DFT results

Crystal	Symmetry	Method	Remark	Result
Ba2CrSbO6	Fm-3m, #225	PBEsol+DMFT	-	largest lasting moment of a d shell in the paramagnet 2.935 μB; largest instantaneous moment of a d shell 3.069 μB
MgPt2In	P4/mmm, #123	SOGGA	-	lowest optical phonon at the zone centre (negative if imaginary) 94.60 cm⁻¹
MgPb4Te4Se	C2/m, #12	DFT (PBEsol)	-	formation energy -0.49 eV per atom
MgPt2Zn3	P6/mmm, #191	hybrid DFT (HSE06)	without LO-TO splitting	highest zone-center phonon frequency 285 cm⁻¹